Relaxed structures from a DFT study of aniline adsorbed on α-cristobalite SiO2(101) with 4.9 Si-H per nm²

They can include metastable forms and reference structures, such as a clean host or a free molecule. Learned potentials proposed many of the starting structures, and made any amorphous part.

A slab (C6H23NO56Si32), relaxed in r2SCAN+rVV10 with the first 40 atoms held:
118
Lattice="12.8567 0 0 -2.0524 12.6918 0 0 0 29" pbc="T T F"
H 7.08 2.814 5
H 3.353 5.987 5
H -0.375 9.16 5
H 8.755 12.333 5
H 1.73 0.184 5.474
H 10.859 3.357 5.474
H 7.132 6.53 5.474
H 3.405 9.703 5.474
O 5.86 1.102 6.332
O 2.133 4.275 6.332
O 11.262 7.448 6.332
O 7.535 10.621 6.332
Si 6.589 2.542 6.355
Si 2.862 5.715 6.355
Si -0.866 8.888 6.355
Si 8.264 12.061 6.355
Si 2.254 0.294 6.843
O 9.267 0.518 6.773
Si 11.383 3.467 6.843
O 5.539 3.691 6.773
Si 7.656 6.64 6.843
O 1.812 6.864 6.773
Si 3.929 9.813 6.843
O 10.941 10.037 6.773
O 0 2.816 6.898
O 9.129 5.989 6.898
O 5.402 9.162 6.898
O 1.675 12.335 6.898
Si 5.232 0.017 7.345
O 2.383 1.84 7.29
Si 1.505 3.19 7.345
O 11.512 5.013 7.29
Si 10.634 6.363 7.345
O 7.785 8.186 7.29
Si 6.907 9.536 7.345
O 4.058 11.358 7.29
O 7.806 2.577 7.414
O 4.078 5.75 7.414
O 0.351 8.923 7.414
O 9.48 12.096 7.414
Si 9.104 1.719 7.845
Si 5.376 4.892 7.844
Si 1.649 8.066 7.844
Si 10.778 11.238 7.846
O 10.408 2.673 7.865
O 6.681 5.846 7.866
O 2.956 9.016 7.864
O -0.775 12.193 7.864
O 5.278 0.666 8.825
O 1.536 3.805 8.84
O 10.667 6.984 8.838
O 6.934 10.151 8.84
O 8.899 1.123 9.329
O 5.165 4.301 9.329
O 1.446 7.48 9.333
O 10.573 10.646 9.331
O 1.91 11.591 10.208
Si 4.689 0.341 10.291
O 0.195 2.099 10.315
Si 0.965 3.52 10.32
O 9.345 5.263 10.304
Si 10.09 6.697 10.316
O 5.632 8.431 10.329
Si 6.374 9.869 10.325
O 3.631 1.484 10.721
O -0.065 4.696 10.729
O 9.045 7.854 10.732
O 5.326 11.022 10.742
Si 9.488 1.269 10.826
Si 5.761 4.431 10.823
Si 2.042 7.643 10.825
Si -1.671 10.793 10.821
O 10.953 0.599 10.922
O 7.234 3.775 10.901
O 3.502 6.962 10.929
O -0.199 10.142 10.888
Si 12.464 0.995 11.349
O 9.638 2.821 11.258
Si 8.743 4.168 11.338
O 5.895 5.979 11.276
O 2.191 9.187 11.266
Si 1.313 10.554 11.314
O -1.547 12.345 11.258
O 5.871 0.358 11.394
O 2.161 3.53 11.408
O 11.286 6.72 11.407
Si 5.019 7.337 11.354
O 7.578 9.903 11.404
O 8.484 0.506 11.831
Si 3.477 2.672 11.818
O 4.775 3.64 11.823
Si -0.247 5.882 11.816
O 1.043 6.866 11.837
Si 8.894 9.051 11.82
O 10.198 10.006 11.826
Si 5.142 12.22 11.825
H 1.404 11.186 12.629
H 12.514 1.523 12.721
H 8.785 4.702 12.707
H 5.07 7.862 12.728
H 3.306 2.129 13.169
H -0.407 5.348 13.174
H 8.721 8.514 13.174
H 4.968 11.685 13.179
H 1.759 7.314 13.906
H -0.411 8.414 13.973
H -1.594 10.548 14.257
C 0.119 9.276 14.366
C -0.548 10.482 14.532
N 2.126 7.943 14.604
H 3.131 7.992 14.594
C 1.472 9.159 14.71
C 0.113 11.598 15.034
C 2.132 10.285 15.218
H -0.41 12.538 15.158
C 1.458 11.486 15.375
H 3.18 10.209 15.49
H 1.991 12.346 15.765

A slab (C6H23NO56Si32), relaxed in r2SCAN+rVV10 with the first 40 atoms held:
118
Lattice="12.8567 0 0 -2.0524 12.6918 0 0 0 29" pbc="T T F"
H 7.08 2.814 5
H 3.353 5.987 5
H -0.375 9.16 5
H 8.755 12.333 5
H 1.73 0.184 5.474
H 10.859 3.357 5.474
H 7.132 6.53 5.474
H 3.405 9.703 5.474
O 5.86 1.102 6.332
O 2.133 4.275 6.332
O 11.262 7.448 6.332
O 7.535 10.621 6.332
Si 6.589 2.542 6.355
Si 2.862 5.715 6.355
Si -0.866 8.888 6.355
Si 8.264 12.061 6.355
Si 2.254 0.294 6.843
O 9.267 0.518 6.773
Si 11.383 3.467 6.843
O 5.539 3.691 6.773
Si 7.656 6.64 6.843
O 1.812 6.864 6.773
Si 3.929 9.813 6.843
O 10.941 10.037 6.773
O 0 2.816 6.898
O 9.129 5.989 6.898
O 5.402 9.162 6.898
O 1.675 12.335 6.898
Si 5.232 0.017 7.345
O 2.383 1.84 7.29
Si 1.505 3.19 7.345
O 11.512 5.013 7.29
Si 10.634 6.363 7.345
O 7.785 8.186 7.29
Si 6.907 9.536 7.345
O 4.058 11.358 7.29
O 7.806 2.577 7.414
O 4.078 5.75 7.414
O 0.351 8.923 7.414
O 9.48 12.096 7.414
Si 9.104 1.719 7.845
Si 5.377 4.892 7.847
Si 1.649 8.065 7.845
Si 10.778 11.238 7.844
O 10.41 2.671 7.865
O 6.679 5.848 7.865
O 2.953 9.019 7.865
O -0.774 12.192 7.865
O 5.264 0.638 8.838
O 1.531 3.812 8.837
O 10.677 7.01 8.825
O 6.936 10.153 8.84
O 8.897 1.128 9.331
O 5.184 4.296 9.335
O 1.443 7.471 9.329
O 10.569 10.646 9.329
O 9.343 5.268 10.225
Si 4.689 0.363 10.317
O 0.226 2.1 10.332
Si 0.963 3.538 10.321
Si 10.085 6.703 10.294
O 5.591 8.459 10.325
Si 6.364 9.878 10.322
O 1.89 11.623 10.323
O 3.644 1.526 10.72
O -0.081 4.695 10.734
O 9.037 7.858 10.716
O 5.334 11.058 10.724
Si 9.501 1.296 10.821
Si 5.788 4.454 10.828
Si 2.03 7.622 10.827
Si -1.691 10.79 10.823
O 10.962 0.615 10.912
O 7.255 3.798 10.931
O 3.495 6.95 10.925
O -0.221 10.128 10.905
O 9.658 2.846 11.24
Si 8.779 4.209 11.324
O 5.904 6.008 11.254
O 2.184 9.175 11.254
Si 1.287 10.519 11.347
O -1.548 12.34 11.262
O 5.888 0.4 11.405
Si 12.472 0.999 11.353
O 2.173 3.578 11.396
O 11.269 6.718 11.396
Si 5.005 7.349 11.352
O 7.559 9.893 11.41
O 8.502 0.534 11.84
Si 3.48 2.718 11.809
O 4.796 3.664 11.836
Si -0.265 5.886 11.825
O 1.025 6.863 11.834
Si 8.879 9.04 11.819
O 10.173 10.012 11.829
Si 5.161 12.247 11.811
H 12.515 1.518 12.728
H 8.897 4.808 12.651
H 5.055 7.869 12.727
H 1.328 11.042 12.721
H 3.31 2.174 13.162
H -0.439 5.345 13.176
H 8.707 8.492 13.167
H 4.986 11.712 13.167
H 5.932 2.373 13.602
H 7.218 1.417 14.081
H 5.774 4.726 14.221
N 6.662 2.232 14.284
C 6.809 4.636 14.533
C 7.399 3.367 14.59
H 7.067 6.738 14.814
C 7.541 5.764 14.871
C 8.73 3.263 15.011
H 9.196 2.284 15.062
C 8.867 5.659 15.279
C 9.45 4.398 15.352
H 9.434 6.543 15.541
H 10.481 4.296 15.671

A slab (C6H23NO56Si32), relaxed in r2SCAN+rVV10 with the first 40 atoms held:
118
Lattice="12.8567 0 0 -2.0524 12.6918 0 0 0 29" pbc="T T F"
H 7.08 2.814 5
H 3.353 5.987 5
H -0.375 9.16 5
H 8.755 12.333 5
H 1.73 0.184 5.474
H 10.859 3.357 5.474
H 7.132 6.53 5.474
H 3.405 9.703 5.474
O 5.86 1.102 6.332
O 2.133 4.275 6.332
O 11.262 7.448 6.332
O 7.535 10.621 6.332
Si 6.589 2.542 6.355
Si 2.862 5.715 6.355
Si -0.866 8.888 6.355
Si 8.264 12.061 6.355
Si 2.254 0.294 6.843
O 9.267 0.518 6.773
Si 11.383 3.467 6.843
O 5.539 3.691 6.773
Si 7.656 6.64 6.843
O 1.812 6.864 6.773
Si 3.929 9.813 6.843
O 10.941 10.037 6.773
O 0 2.816 6.898
O 9.129 5.989 6.898
O 5.402 9.162 6.898
O 1.675 12.335 6.898
Si 5.232 0.017 7.345
O 2.383 1.84 7.29
Si 1.505 3.19 7.345
O 11.512 5.013 7.29
Si 10.634 6.363 7.345
O 7.785 8.186 7.29
Si 6.907 9.536 7.345
O 4.058 11.358 7.29
O 7.806 2.577 7.414
O 4.078 5.75 7.414
O 0.351 8.923 7.414
O 9.48 12.096 7.414
Si 9.104 1.719 7.845
Si 5.377 4.892 7.845
Si 1.65 8.065 7.845
Si 10.778 11.238 7.845
O 10.408 2.673 7.866
O 6.682 5.844 7.864
O 2.952 9.02 7.865
O -0.774 12.192 7.865
O 5.26 0.638 8.838
O 1.539 3.81 8.838
O 10.663 6.985 8.837
O 6.948 10.176 8.829
O 8.896 1.126 9.329
O 5.17 4.3 9.329
O 1.449 7.471 9.332
O 10.574 10.643 9.329
O 5.622 8.436 10.247
Si 4.691 0.361 10.322
O 0.22 2.103 10.324
Si 0.972 3.532 10.321
O 9.359 5.268 10.324
Si 10.096 6.706 10.32
Si 6.363 9.87 10.301
O 1.874 11.628 10.317
O 3.655 1.527 10.737
O -0.069 4.699 10.725
O 9.052 7.862 10.735
O 5.316 11.026 10.721
Si 9.495 1.269 10.823
Si 5.775 4.463 10.82
Si 2.061 7.628 10.82
Si -1.693 10.792 10.825
O 10.965 0.607 10.902
O 7.239 3.786 10.903
O 3.525 6.968 10.913
O -0.226 10.121 10.919
O 5.928 6.013 11.241
Si 12.472 0.998 11.346
O 9.638 2.819 11.262
Si 8.748 4.17 11.348
Si 5.044 7.369 11.333
O 2.186 9.181 11.253
Si 1.285 10.521 11.341
O -1.54 12.344 11.255
O 5.889 0.372 11.406
O 2.169 3.566 11.407
O 11.303 6.74 11.399
O 7.552 9.891 11.398
O 8.504 0.49 11.829
Si 3.49 2.722 11.825
O 4.785 3.688 11.832
Si -0.241 5.889 11.813
O 1.058 6.861 11.837
Si 8.872 9.054 11.826
O 10.165 10.028 11.834
Si 5.156 12.213 11.818
H 12.512 1.518 12.721
H 8.788 4.692 12.723
H 5.134 7.969 12.665
H 1.332 11.041 12.719
H 3.315 2.187 13.179
H -0.407 5.354 13.17
H 8.697 8.514 13.178
H 4.981 11.667 13.168
H 1.41 7.648 13.909
H 2.773 5.646 13.973
H 5.047 4.748 14.278
C 3.555 6.272 14.392
C 4.836 5.771 14.568
N 1.963 8.081 14.633
H 1.882 9.085 14.632
C 3.254 7.592 14.756
C 5.846 6.565 15.1
H 6.845 6.169 15.233
C 4.273 8.386 15.296
C 5.551 7.875 15.463
H 4.053 9.409 15.584
H 6.325 8.51 15.879

A slab (C6H23NO56Si32), relaxed in r2SCAN+rVV10 with the first 40 atoms held:
118
Lattice="12.8567 0 0 -2.0524 12.6918 0 0 0 29" pbc="T T F"
H 7.08 2.814 5
H 3.353 5.987 5
H -0.375 9.16 5
H 8.755 12.333 5
H 1.73 0.184 5.474
H 10.859 3.357 5.474
H 7.132 6.53 5.474
H 3.405 9.703 5.474
O 5.86 1.102 6.332
O 2.133 4.275 6.332
O 11.262 7.448 6.332
O 7.535 10.621 6.332
Si 6.589 2.542 6.355
Si 2.862 5.715 6.355
Si -0.866 8.888 6.355
Si 8.264 12.061 6.355
Si 2.254 0.294 6.843
O 9.267 0.518 6.773
Si 11.383 3.467 6.843
O 5.539 3.691 6.773
Si 7.656 6.64 6.843
O 1.812 6.864 6.773
Si 3.929 9.813 6.843
O 10.941 10.037 6.773
O 0 2.816 6.898
O 9.129 5.989 6.898
O 5.402 9.162 6.898
O 1.675 12.335 6.898
Si 5.232 0.017 7.345
O 2.383 1.84 7.29
Si 1.505 3.19 7.345
O 11.512 5.013 7.29
Si 10.634 6.363 7.345
O 7.785 8.186 7.29
Si 6.907 9.536 7.345
O 4.058 11.358 7.29
O 7.806 2.577 7.414
O 4.078 5.75 7.414
O 0.351 8.923 7.414
O 9.48 12.096 7.414
Si 9.104 1.719 7.844
Si 5.376 4.892 7.844
Si 1.65 8.065 7.847
Si 10.778 11.238 7.845
O 10.408 2.673 7.866
O 6.681 5.845 7.865
O 2.955 9.018 7.864
O -0.775 12.193 7.864
O 5.274 0.66 8.828
O 1.535 3.807 8.84
O 10.662 6.983 8.839
O 6.936 10.156 8.838
O 8.896 1.125 9.329
O 5.165 4.3 9.328
O 1.453 7.473 9.334
O 10.57 10.648 9.33
O 1.867 11.624 10.232
Si 4.674 0.359 10.295
O 0.178 2.111 10.313
Si 0.95 3.531 10.316
O 9.319 5.282 10.314
Si 10.077 6.71 10.315
O 5.605 8.452 10.317
Si 6.356 9.883 10.318
O 3.635 1.526 10.708
O -0.084 4.706 10.714
O 9.04 7.878 10.72
O 5.317 11.049 10.721
Si 9.477 1.28 10.828
Si 5.754 4.451 10.825
Si 2.039 7.65 10.833
Si -1.687 10.804 10.824
O 10.94 0.607 10.935
O 7.219 3.78 10.92
O 3.499 6.969 10.945
O -0.222 10.143 10.912
O 2.181 9.204 11.236
Si 12.455 1.006 11.349
O 9.63 2.834 11.25
Si 8.73 4.177 11.344
O 5.902 6.002 11.256
Si 1.293 10.558 11.322
O -1.554 12.358 11.251
O 5.852 0.368 11.403
O 2.138 3.545 11.414
O 11.27 6.73 11.409
Si 5.017 7.355 11.356
O 7.55 9.909 11.409
O 8.466 0.526 11.833
Si 3.466 2.701 11.814
O 4.752 3.684 11.831
Si -0.257 5.893 11.804
O 1.03 6.871 11.83
Si 8.874 9.066 11.815
O 10.167 10.036 11.829
Si 5.13 12.232 11.818
H 12.512 1.534 12.721
H 8.782 4.702 12.717
H 5.096 7.878 12.728
H 1.386 11.166 12.65
H 3.3 2.147 13.162
H -0.417 5.349 13.16
H 8.708 8.518 13.166
H 4.963 11.683 13.168
H -0.231 8.214 13.883
H 1.911 7.171 14.2
C 0.196 9.105 14.33
H -1.646 10.184 14.264
N 2.375 8.042 14.4
C -0.601 10.22 14.549
C 1.552 9.121 14.681
H 3.185 7.94 14.988
C -0.072 11.373 15.116
C 2.078 10.282 15.262
H -0.697 12.242 15.282
H 3.128 10.311 15.534
C 1.273 11.39 15.474
H 1.704 12.278 15.921
